1. Lu2Mn2BiO7 [Cmc21]: r²SCAN net spin moment 0.00 μB per atom
2. MnAuNiGe [F-43m]: r²SCAN net spin moment 1.08 μB per atom
3. VW2MoS8 [P3m1]: rSCAN net spin moment 0.08 μB per atom
4. NbFeC [Pmma]: GGA-PBE net spin moment 0.00 μB per atom